amorphous In-Ga oxide (In:Ga = 1:5), Ga atom (bonded to 4 O; 3.77 Å from the defect) at interstitial H (charge -1; as a hydroxyl; nearest metals Ga at 2.4 Å, Ga at 2.7 Å, In at 2.7 Å, Ga at 2.9 Å and Ga at 3.6 Å) | r2SCAN meta-GGA (remark: such values missed their lab check; a learned potential made the glass; metals trap two of the electrons, and in HSE06 such forms are almost never as stable as charge +1; includes a lasting rearrangement of the glass) | ⁷¹Ga C_Q: 25.6 MHz | asymmetry parameter of the nuclear quadrupole interaction: 0.68
solution equilibrium F^- + [Co(H₂O)₆]^3+ <=> [CoF(H₂O)₅]^2+ + H₂O with water as the solvent | r2SCAN-D4/SMD//B3LYP-D4 with no outer waters (remark: the same calculation in ωB97M-V/SMD missed its lab check; the method's mean absolute error on like measurements is 8.8 log units) | log₁₀ K_bind (25 °C): 24.1
zincblende boron nitride, Si_N defect, charge -1, no free-carrier scattering, 1e20 defects/cm³ | r2SCAN + T-matrix and Boltzmann transport (remark: this method missed its lab check on dopants that give free carriers; the defect's scattering is probably a little low) | relative decrease in lattice thermal conductivity κL at 300 K: 41 % | defect contribution to the thermal resistivity at 300 K: 0.85 m K/kW
a-InGaZnO₄, Zn atom (neighbours O at 1.92, 2.03 and 2.18 Å; H at 1.67 Å; nearest metal Zn at 3.07 Å; 1.67 Å from the defect) at interstitial H (charge -1; as H on metal; nearest metals Zn at 1.7 Å, Zn at 1.7 Å, In at 2.6 Å, Ga at 3.3 Å and Zn at 3.3 Å) | r2SCAN meta-GGA (remark: such values missed their lab check; a learned potential made the glass; usually not the lowest form at this charge; the sign means little, as η is near 1) | ⁶⁷Zn quadrupolar coupling constant C_Q: 16.1 MHz | asymmetry parameter of the nuclear quadrupole interaction: 0.99
S substituting for Ru at the Σ5 (310)[001] symmetric tilt grain boundary in CsCl-type RuAl, one solute atom per 0.84 nm² | r2SCAN meta-GGA (remark: not checked against measurements) | E_seg at the most stable segregation site, relative to a substitutional site in bulk RuAl (negative if bound): -2.53 eV
hydroxylated (1̄11) face of monoclinic-phase HfO₂ bearing 2.3 terminal and 2.3 bridging OH groups per square nanometer, surface Hf atom (bonded to 6 O, and to S of the adsorbate; 1.8 Å below the adsorbate-free surface's top heavy atom) beside intact adsorbed MeSH, coverage 0.76 per nm² | r2SCAN on r2SCAN+rVV10 geometries | ground-state Bader charge of Hf: 2.62 e | Bader charge on Hf in the core-hole state, including the charge of the hole: 2.73 e
gaseous Ga(O2CH)⁺, doublet, cation of: (formato)gallium | ωB97X-D3(BJ) | center-to-ligand Ga-O separation: 1.964 Å | angle O-Ga-O: 68 °
polar o-ZrO₂ with 6.25% of the cations replaced by Si, (001) film at -1% biaxial strain, one quasi-random Zr30Si2O64 cell, uniform polarization reversal with the polar and spacer layers swapping roles | r2SCAN+rVV10 | V‡ per cation site: 33.36 Å³ | calculated band gap (at the transition state): 4.35 eV
gaseous GeH2Cl2⁺, doublet, cation of: dichlorogermane | ωB97X-D3(BJ) | Hirshfeld charge on Ge: 0.57 e | Hirshfeld charge on each H atom: 0.04 e | Hirshfeld charge on each Cl atom: 0.17 e | spin population (Hirshfeld) of the germanium atom: 0.01 | Hirshfeld spin population per H atom: 0.00 | Hirshfeld spin population per Cl atom: 0.50
gaseous FeCpCl⁺, cation of: chloro(cyclopentadienyl)iron | ωB97M-V//ωB97X-D3(BJ) (remark: a ground state's spin is unsure; spin-contaminated) | spin degeneracy of the electronic ground state: 4
adsorbed CH₃C(C)C(CH₂)CH₃ on Ru(101̄5) | optB88-vdW//rev-vdW-DF2 (remark: the same calculation in rev-vdW-DF2 missed its lab check) | formation energy ΔEf with respect to gaseous CH₄ and H₂: 3.45 eV
dissociation step *CH₃C(O)NC → *CH₃CO + *CN on the (111) facet of Ir | harmonic transition-state theory on r2SCAN+rVV10//rev-vdW-DF2 (remark: the same calculation in rev-vdW-DF2 missed its lab check on barriers) | log10 k_fwd (s⁻¹) at 200 °C: 1.5 | log10 k_fwd (s⁻¹) at 300 °C: 3.4 | log10 k_fwd (s⁻¹) at 400 °C: 4.7 | log10 of the reverse rate constant in s⁻¹ at 300 °C, per site at unit coverages: 3.8